Simulation summary

compound & method & reactant Ga-Cl distance to the leaving group [angstrom] & Wiberg-Mayer bond order to the leaving group (total) & relaxed force constant (1/compliance constant) of the scissile bond [N/m] & q_Bader(leaving ligand) in the reactant [e] & electronic bond dissociation energy without fragment relaxation [kJ/mol] \\
\hline
gas-phase reaction GaCl2 → GaCl + Cl & PBE0-D3(BJ) & 2.154 & 1.04 & 208 & -0.55 & 211 \\
gas-phase reaction GaCl(OiPr)2 → Ga(OiPr)2 + Cl & PBE0-D3(BJ) & 2.120 & 0.98 & 248 & -0.58 & 431 \\
gas-phase reaction GaCpCl2 → GaCpCl + Cl & PBE0-D3(BJ) & 2.139 & 0.94 & 232 & -0.59 & 421 \\